Calculated properties

ordered Hf0.5Ti0.5C (R-3m) / DFT-LDA (remark: doubtful: it includes the strain energy of another functional's geometry) / ΔHf -0.92 eV atom⁻¹
Cs2RbMn3F9 (P63/mmc) / PBE+U / largest atomic spin magnetic moment 4.660 μB
Ba2CsI6Rb (P4/mmm), at a pressure of 2 GPa / HSE06@PBE / calculated bandgap 4.36 eV
Co3Ge4Ni (R3), +0.8% (0001) biaxial strain / DFT (PBEsol) / (0001) out-of-plane strain -0.604 %
Al2InP3 (Pmm2), under uniaxial strain of +3% in the [010] direction / r2SCAN meta-GGA / strain energy 7.261 meV/atom / uniaxial stress (tension positive) 3.478 GPa
C2N2Ti3V (Cm), -2.4% (001) biaxial strain / DFT (PBEsol) / D(E) averaged from about 0.2 eV below to about 0.2 eV above EF 0.404 states/eV per atom / strain energy 23.41 meV/atom / average of the two in-plane principal stresses (tension taken as positive) -17.23 GPa
CdInO4Sc (Imma), under uniaxial strain of -3% in the [100] direction / DFT (PBE) / strain energy 6.236 meV/atom / uniaxial stress (tension positive) -4.643 GPa
BaCaO6Zr2 (Imm2), sheared by +4.5% between the [001] and [010] axes / rigid-ion Morse (force field) / strain energy 6.589 meV/atom / shear stress component 3.344 GPa